Simulation summary

mitrofanovite Pt3Te4 (R-3m, rhombohedral), Cl on the Te site (site 2 of 2), on 1 of 16 sublattice sites by PBE+D3(BJ) → substitution energy 0.5 eV